DFT results

When Mo(CO)6 adsorbed on a full inhibitor layer of bis(dimethylamino)dimethylsilane (bound by SiMe2(NMe2)2 + H* → SiC4H12N* + C2H7N; 2.1 per nm²) on amorphous SiO2 surface with an OH density of 4.1 nm⁻² (surface cell area 1.45 nm²) is calculated with r2SCAN+rVV10 (remark: one patch of a glass that a learned potential made; the slab has a lower form), the closest O···O contact between the adsorbed molecule and the surface is 2.83 Å, the precursor Mo height above the top non-hydrogen atom of the undisturbed layer is 1.3 Å and the net Bader charge on the adsorbed molecule is -0.03 e.